r2SCAN gives PbN3Br (P2_1/m, #11) a mean distance from the Br site to its 16 nearest neighbours of 3.418 Å.